DFT results

DFT (r2SCAN) run on Al7Zn2Cu2Li in P4/mmm, no. 123, (100) slab finished: WF = 4.08 eV
DFT (r2SCAN) run on SnCu4Mn in F-43m, no. 216 finished: mass density = 8.56 g/cc, E_hull (compound itself excluded from the hull) = 5 meV per atom, cohesive energy = 3.72 eV/atom, DOS at EF = 0.15 per eV per atom
DFT (r2SCAN) run on ZnCuTi2 in Fm-3m, no. 225 finished: V/N = 14.9 Å^3/atom
r²SCAN+rVV10 run on SnGa2Te in I-42d, no. 122 finished: computed E_gap = 0.35 eV